DFT results

HSE (32% exact exchange) run on tin-doped Al36Ga12N48 subjected to +2% strain finished: energy relative to the unstrained binaries = 15 meV per cation